- Ti2PdGe2 (P4/mbm): r2SCAN a 6.449 Å, c lattice constant 3.783 Å
- ScPdSn (P-62c), neutral Sn vacancy, 36-atom cell: HSE06 density of electronic states g(E) within roughly 0.4 eV on either side of the Fermi level 0.378 states/eV per atom
- Ga3Zn6Sr2, (10-10) film, ≈13-Å-thick layer with the outermost Ga substituted by Al, indices in the ordered crystal's lattice basis: LDA density of electronic states g(E) within roughly 0.2 eV on either side of the Fermi level 0.425 states/eV per atom
- AlAgZn2Ba4 (Pmm2): r2SCAN ρ 4.709 g/cc, average nearest-neighbor distance 3.039 Å, a 4.701 Å, b-axis length 5.255 Å, c lattice constant 11.63 Å, mean interatomic distance between zinc and its 2 nearest neighbouring atoms 2.603 Å
- NiAs-type titanium(II) selenide, Li_Ti center, sublattice concentration 1/18: PBEsol density of electronic states g(E) within roughly 0.4 eV on either side of the Fermi level 0.668 states/eV per atom
- SnNi2Sb (P-6m2): r2SCAN atomic volume 17 Å^3/atom
- Sn2As2Te5 (P-3m1), Cl_Te center (next to 3 As and 3 Sn), sublattice concentration 1/20: optB86b-vdW (remark: doubtful) total magnetization of the cell 0.007 μB, largest on-site spin moment 0.001 μB
- AlCuSeTe(010) slab (Cc), thickness t = 16.3 Å: HISS ionization potential 6.1 eV
- LaAuS2 (Pbcm), Cl substituting for S (5-fold site), 1 in 16: PBEsol+D3(BJ) (remark: doubtful: it includes the strain energy of another functional's geometry) substitution energy E_sub 0.3 eV
- LaTlSSe (R3m), (11-20) surface, 8.6 Å film: HSE06 calculated smallest direct gap 2.818 eV
- TiWO4(110) slab (Pmc21), thickness t = 3.6 Å: HSE06 calculated smallest direct gap 1.476 eV
- pyrite-type GeN2 (Pa-3), Se substituting for N, 1 in 16: LDA substitution energy E_sub 6.2 eV
- SbTe (P-3m1), Pt_Sb center (site 3 of 3), sublattice concentration 1/18: r2SCAN-L (remark: doubtful: it includes the strain energy of another functional's geometry) substitution energy E_sub 0.6 eV
- Be6NiZn (R-3m), (11-20) surface, 3.7 Å film: r2SCAN+rVV10 calculated VBM–CBM gap 0.0 eV
- KRb2TeH (P4/mmm), As_Te center, sublattice concentration 1/8: r2SCAN+D4 substitution energy E_sub 2.9 eV
- Al2Ag3NiTi6 (I4mm): r2SCAN+rVV10 density of electronic states g(E) within roughly 0.4 eV on either side of the Fermi level 1.032 states/eV per atom
- Mn2W (Fd-3m): r2SCAN density of electronic states g(E) within roughly 0.4 eV on either side of the Fermi level 1.197 states/eV per atom
- Bi3GaAl2Cd3Te3 (Cm): AM05 (remark: doubtful: it includes the strain energy of another functional's geometry) formation energy referenced to the R3m phases of CdAlBiTe and CdGaBiTe 1.127 meV per atom
- OsLi3O4(010) slab (C2/m), thickness t = 4.3 Å: r2SCAN (remark: not the ground state) density of electronic states g(E) within roughly 0.2 eV on either side of the Fermi level 0.246 states/eV per atom, spin polarisation in the vicinity of the Fermi level 100 %, largest on-site spin moment 1.112 μB
- magnesium telluride (MgTe) (Pmmn), (010) surface plane, thickness t = 21.0 Å: SCAN+rVV10 (remark: doubtful: it includes the strain energy of another functional's geometry) surface energy per unit area 0.3 J/m²
- CdNaRbO2, (001) film, ≈7-Å-thick layer with the outermost Rb substituted by Tl, indices in the ordered crystal's lattice basis: LDA ionization potential 4.7 eV
- InNaCs2Br6 (Fm-3m), neutral Cs_i center, 30-atom simulation cell, with respect to the elemental phases: mBEEF (remark: doubtful: it includes the strain energy of another functional's geometry) E_f 0.4 eV
- Ti3In (Fm-3m), (110) surface, 9.3 Å film: PBEsol (remark: doubtful: the cells may differ in a second way, such as a distortion that only some of them made, so their differences needn't come from the stated change) density of electronic states g(E) within roughly 0.2 eV on either side of the Fermi level 1.255 states/eV per atom, spin polarisation in the vicinity of the Fermi level 8.09 %, largest on-site spin moment 0.890 μB
- Al3Cu2NiScY2 (Amm2), Pd_Cu center, sublattice concentration 1/8: r2SCAN a 3.973 Å, b-axis length 11.93 Å, c lattice constant 6.851 Å, mean dopant-site bond length (CN = 9) 2.833 Å, change in cell volume per atom 0.352 %